Computed values

Compound & Case & Theory & Remark & Shortest bond length Ga-N [Å] & Longest bond length Ga-N [Å] & Bond length Ga-O (to the adsorbate) [Å] \\
\hline
bare GaN(10-10) & surface Ga atom (bonded to 3 N, and to O of the adsorbate; level with the adsorbate-free surface's top heavy atom; one of 2 alike) beside reacted RuO4 (split into O3Ru (on Ga and N) and O (on Ga)), coverage 1.01 per nm² & r²SCAN+rVV10 & other products may be lower & 1.85 & 1.98 & 1.98 \\